Ti (P63/mmc), interstitial Ru by r2SCAN => magnetic moment on the Ru atom 0 μB, relaxation volume 15.2 Å^3, nearest Ru–Ti separation 2.31 Å
W (Im-3m), solute Ru on the (110) surface, unreconstructed, with the step along [1-11], on the vicinal (5 4 -1) surface with terraces 11.6 Å wide, one Ru per 8.2 Å of step, with Ru in place of a top-layer W atom at the step's foot by RPBE on rescaled PBEsol geometries => magnetic moment on the Ru atom 0.0 μB